{"compound": "wurtzite AlN with Y on 8.33% of the cation sites, with the dopants confined to every second basal plane", "system": "stress-free, Al44Y4N48 cell", "method": "r2SCAN", "remark": "the same calculation in r2SCAN+rVV10 missed its lab check", "squared thickness-mode coupling factor k_t² [%]": 7.4}
{"compound": "t-ZrO2 (space group P42/nmc) with 3.12% Ge on cation sites and 3.12% uncompensated V_O per O site", "system": "stress-free, one quasi-random Zr31GeO62 cell", "method": "r²SCAN+rVV10", "cell volume normalized per cation site [Å3]": 33.53}